Computed values

## conversion of one adsorbed N2H4 to 2 adsorbed NH2 species on the rhodium (211) surface precovered by CH2CHCH2 at an areal density of 2.8 per nm², 1.07 nm² cell
rev-vdW-DF2 results
remark: this method missed its lab check on clean surfaces' barriers
energy barrier for the surface reaction from the adsorbed initial state: 0.48 eV
activation barrier for the back reaction starting from separately adsorbed products: 2.10 eV
ΔΔE_TS (covered − clean, each vs. gas phase): 0.60 eV

## elementary step (CH3)2NNH2* → CH3N(CH2)NH2* + H* on CH2CHCH2-covered Ru(0001) with 2.9 preadsorbed CH2CHCH2 per nm², 1.02 nm² cell
rev-vdW-DF2 results
remark: this method missed its lab check on clean surfaces' barriers
energy barrier for the surface reaction from the adsorbed initial state: 0.58 eV
ΔΔE_TS (covered − clean, each vs. gas phase): 0.75 eV